Computed values

tetragonal Pd6Ga2Al (space group #136) by r2SCAN meta-GGA => density of states at the Fermi energy 0.31 per eV per atom
trigonal Ti6Sb2N (space group #164) by r2SCAN meta-GGA => V/N 16 Å³ per atom
orthorhombic CaAg4Si2 (space group #65) by r2SCAN meta-GGA => ε′(633 nm) -5.5, imaginary part of the dielectric function at 633 nm 11
cubic Ba4Sc3UO12 (space group #229) by r2SCAN meta-GGA => DOS(EF) (with SOC) 0.65 per eV per atom
tetragonal Pd2PtZn (space group #123) by r2SCAN meta-GGA => plasma frequency 6.00 eV, root mean square (RMS) electron velocity on the Fermi surface 4.36 ×10⁵ m/s, interconnect figure of merit ρλ 6.89 ×10⁻¹⁶ Ω m², ħω_p,min 5.85 eV, Drude plasma energy (maximum over directions) 6.29 eV, ρ × λ (best axis) 6.35 ×10⁻¹⁶ Ω m²
monoclinic K2Ag2GeBr6 (space group #12) by r2SCAN+rVV10 => calculated band gap 2.1 eV
tetragonal NiRhSn (space group #129) by r2SCAN meta-GGA => absorption cross section per unit volume of a small sphere in water from 400 to 700 nm 18 μm²/μm³, absorption cross section per unit volume of a small sphere in water from 700 to 1350 nm 6.1 μm²/μm³
monoclinic Li3Nd2SmTe6 (space group #12) by r2SCAN+rVV10 shifted to the HSE06 gap (remark: 4f levels left out) => calculated absorption onset energy minus bandgap 1.24 eV, energy at which direct absorption first reaches 10 per micrometre 2.62 eV, α at 589 nm (direct transitions only) 0.00 per μm, maximum theoretical PV efficiency for a 0.5-micrometer-thick absorber (direct absorption only) 5.1 %
tetragonal La2Zn4Ge3Si (space group #115) by r2SCAN meta-GGA => plasma frequency 4.59 eV, root mean square (RMS) electron velocity on the Fermi surface 8.47 ×10⁵ m/s, interconnect figure of merit ρλ 21.3 ×10⁻¹⁶ Ω m², ħω_p,min 1.61 eV, Drude plasma energy (maximum over directions) 5.50 eV, ρ × λ (best axis) 15.0 ×10⁻¹⁶ Ω m²
TiPdAs (space group P-62m) by r2SCAN meta-GGA (remark: metallic, and in good metals electrons carry most of the heat) => ratio of bulk modulus to shear modulus 2.37, P-wave velocity VP 5.42 km/s, vt 2.82 km/s, average sound velocity 3.15 km/s, Debye temperature θD 374 K, minimum lattice thermal conductivity 0.98 W/m·K
YScIr4 (space group F-43m) by r2SCAN meta-GGA => number of 4d electrons per yttrium atom in filled states 2.2, occupied Y 4d band center relative to the Fermi level -3.04 eV, number of 3d electrons per scandium atom in filled states 1.8, occupied Sc 3d band center relative to the Fermi level -2.52 eV, number of 5d electrons per iridium atom in filled states 8.0, occupied Ir 5d band center relative to the Fermi level -3.17 eV
monoclinic Y2In3PaTe6 (space group #12) by r2SCAN+rVV10 => partial DOS of Te 5p states at EF per eV and Te atom 0.040
hexagonal MgNb2C (space group #194) by r2SCAN meta-GGA => density of states at the Fermi energy 0.33 per eV per atom
Ba4RhSb (space group C2/c) by r2SCAN meta-GGA => mean atoms-in-molecules (AIM) charge on Ba 0.93 e, mean atoms-in-molecules (AIM) charge on Rh -1.79 e, mean atoms-in-molecules (AIM) charge on Sb -1.94 e
tetragonal Ba2CuOsO6 (space group #139) by r2SCAN+U => distance between the nearest osmium and oxygen atoms 1.90 Å, distance between the nearest copper and oxygen atoms 2.00 Å, distance between the nearest barium and oxygen atoms 2.80 Å
CoIn5 (space group I4/mcm) by r2SCAN meta-GGA => number of 3d electrons per cobalt atom in filled states 8.0, occupied Co 3d band center relative to the Fermi level -1.47 eV, number of 5s electrons per indium atom in filled states 1.1, occupied In 5s band center relative to the Fermi level -5.28 eV, number of 5p electrons per indium atom in filled states 2.0, occupied In 5p band center relative to the Fermi level -3.49 eV